{"compound": "CuNiRuTa", "space_group": "I4̄m2", "method": "HSE06", "calculated E_gap [eV]": 0.00}
{"compound": "wulfenite (PbMoO4)", "space_group": "I41/a", "method": "HSE06", "calculated E_gap [eV]": 3.75}
{"compound": "AlBP₂", "space_group": "R3m", "system": "at 6 GPa", "method": "WC", "average volume per atom [Å^3/atom]": 15.1}
{"compound": "Al₅CuNi₄", "space_group": "P4/mmm", "method": "rSCAN", "density of states N(E) averaged over approximately E_F ± 0.2 eV [states/eV per atom]": 0.363}
{"compound": "CdMg₃O₄", "space_group": "P4/mmm", "method": "DD-RSH-CAM", "calculated min. direct gap [eV]": 5.633}
{"compound": "GaRh3", "space_group": "I4/mmm", "method": "PBEsol", "calculated E_gap [eV]": 0.00}
{"compound": "H₃MoW₂", "space_group": "Cmcm", "method": "r2SCAN", "density [g cm⁻³]": 14.76, "⟨d_NN⟩ [angstrom]": 2.058, "lattice parameter along the a axis [angstrom]": 8.756, "lattice constant b [angstrom]": 5.057, "unit cell dimension c [angstrom]": 4.744, "average distance from W to its 6 nearest neighbors [angstrom]": 2.062}
{"compound": "PtRu", "space_group": "P4/mmm", "method": "PET-OMAD-S (machine-learned potential)", "shear sound speed (polycrystalline) [km s⁻¹]": 3.055, "Debye temperature from elastic constants [K]": 418.8}
{"compound": "Au₄KNaRb₂S₂Se₂", "space_group": "Imm2", "method": "PBEsol+D3", "calculated E_gap [eV]": 1.73}
{"compound": "Li₂PbRaSe₄", "space_group": "I4̄2m", "method": "MS0", "effective mass of electrons [mₑ]": 0.45}
{"compound": "HfSe₃", "space_group": "P2₁/m", "system": "+1.5% uniaxial strain along [010]", "method": "r2SCAN+D3(BJ)", "remark": "without LO-TO splitting", "ω_max(Γ) [cm^-1]": 294, "experiment": "unstrained HfSe3 (P21/m): highest zone-centre phonon 295 cm⁻¹ (298 K, Ag mode, Raman)"}
{"compound": "CuMg₄Zn", "space_group": "I422", "method": "PBEsol", "polarization-averaged intraband plasma energy [eV]": 6.816, "bare in-plane plasma frequency ω_p,ab [eV]": 6.934, "c-axis Drude plasma frequency [eV]": 6.574, "⟨ρλ⟩ (orientational average) [10⁻¹⁶ Ω m²]": 11.04, "in-plane ρλ product [10⁻¹⁶ Ω m²]": 10.70, "ρλ product along [001] [10⁻¹⁶ Ω m²]": 11.78}
{"compound": "Au3PSSe3", "space_group": "Cm", "method": "PBEsol", "E_form [eV atom⁻¹]": 0.05}
{"compound": "CdCl₆NaSc", "space_group": "P3", "method": "PBEsol", "effective mass of electrons [mₑ]": 1.88}
{"compound": "SeTeZn₂", "space_group": "R3m", "system": "+1% biaxial strain in the (0001) plane", "method": "SevenNet-0 (machine-learned potential)", "average volume per atom [Å^3/atom]": 26.9}
{"compound": "MgRhZr₂", "space_group": "P4mm", "system": "+1% uniaxial strain along [110]", "method": "MS-B86bl", "density of states N(E) averaged over approximately E_F ± 0.2 eV [states/eV per atom]": 0.498, "⟨v_F⟩ [10⁵ m/s]": 3.936, "elastic strain energy [meV atom⁻¹]": 0.709, "uniaxial stress (tension positive) [GPa]": 1.266}